Within r²SCAN, Y₃GeO₇ (No. 20) is found to have a shear modulus of 85 GPa and a Young's modulus of 218 GPa. Within r²SCAN, In₂Au₂Cs (No. 139) is found to have a shear modulus of 10 GPa and a Young's modulus of 27 GPa. Within r²SCAN, Cr2TcS4 (C2/m) is found to have a shear modulus of 71 GPa and a Young's modulus of 170 GPa. Within r²SCAN, cubic strontium nickelate is found to have a shear modulus of 71 GPa and a Young's modulus of 186 GPa.